Calculated properties

The (021) surface of Sn2OIF in Cmme was studied in band alignment (HSE06, as a correction to r²SCAN+rVV10), where its limiting barrier from InP by HSE06 equals 0.32 eV, its barrier for electrons from InP by HSE06 equals 0.38 eV and its barrier for holes from InP by HSE06 equals 0.32 eV.
Within r2SCAN, Nd2NiSb2 in P-4m2 is found to have an energy of formation of -1.14 eV per atom.
Within r²SCAN+rVV10, BaAl2O7B2 in R32 is found to have an energy of formation of -3.08 eV per atom.
Within r2SCAN, ZrSiTe in P4/nmm is found to have a density of 5.87 g/cm³, a cohesive energy of 5.11 eV/atom and a states at Fermi level of 0.228 per eV per atom. In experiments on ZrSiTe (P4/nmm), the density is 6.309 g/cm³ (tetragonal, X-ray density from lattice parameters).
BaNiC in Pnma was studied in r2SCAN, where its largest atomic moment equals 0.54 μB, its magnetisation equals 0.00 T, its size of the spin polarisation at Fermi level equals 0.0 % and its lead of parallel spins over the best other order equals -21 meV per magnetic atom.
AlMg3P3 in R3m was studied in r2SCAN, where its net moment equals 0.00 μB per atom.
Ti2CBi2 in R-3m was studied in r2SCAN, where its net moment equals 0.00 μB per atom.
MoS2-based alloy (WS2 fraction: 15%, dopant: P, doping level: 10^17.95/cm³, growth temp.: 650 °C, anion share: 0.67) was studied in HSE06 defect energies in mass action (remark: in holes, at the solubility limit), where its log10 of the doping limit per cm³ equals 16.23.
Within r²SCAN+rVV10, the (001) InAuCl6 surface in C2 is found to have an ionization potential of 7.86 eV.
The (311) surface of LaIr in Fm-3m was studied in PBE, where its surface energy equals 0.41 J/m².
Within r²SCAN+rVV10, TiO2 in P42/nmc is found to have a mean electron mass of 0.86 electron masses. As measured, TiO2 (anatase, I41/amd) has an electron mass of 1 m_e (smallest effective mass, slightly oxygen-deficient).
Within r2SCAN, GaYGeO5 in Pbam is found to have a density of 5.90 g/cm³, an energy above competing phases of -11 meV/atom and a cohesive energy of 5.76 eV/atom.